Li2InSbI6 (space group R-3), 121Sb Mössbauer spectrum by r2SCAN+rVV10 -> isomer shift against InSb (Sb) -8.37 mm/s, quadrupole coupling (Sb) -0.46 mm/s, field gradient Vzz (Sb) 1.05 ×10²¹ V/m², field gradient's asymmetry (Sb) 0.00